GGA-PBE gives Y3AlN4 in P-43m a volume of 16.2 Å³ per atom.

GGA-PBE gives GaAlSb2 in Pmc21 (+1.8% shear strain between [100] and [010]) a lowest zone-centre optic mode frequency (negative when imaginary) of 41.85 cm⁻¹.

GGA-PBEsol predicts that monoclinic Ge3Sn in No. 11 (biaxially strained by +0.8% in the (001) plane) has a density of states N(E) averaged over approximately EF ± 0.2 eV of 0.140 states/eV per atom, an E(ε) − E(0) of 1.053 meV/atom and a mean in-plane stress σ∥ (positive = tensile) of 0.899 GPa.

GGA-PBEsol predicts that trigonal Mn2AsCl in No. 156 (remark: not the ground state) has a unit-cell parameter a of 4.066 Å, a length of lattice vector c of 6.497 Å, a D_calc of 3.932 g/cm3 and an average nearest-neighbour interatomic distance of 2.446 Å.

LDA gives ScFeTe3 in Pm-3m (remark: doubtful) a magnetic moment per atom of 0.27 μ_B/atom.

GGA-PBEsol predicts that tetragonal Ta2BaLi2O7 in No. 139 has a direction-averaged hole mass mh (harmonic mean) of 1.414 m₀.

WC gives AuCuSnBi in P3m1 a density of states N(E) averaged over approximately EF ± 0.2 eV of 0.446 states/eV per atom and a Fermi velocity averaged over the Fermi surface of 8.074 10⁵ m/s.

PBE+U predicts that monoclinic V4KO8 in No. 8 has a ΔEf of -2.50 eV atom⁻¹.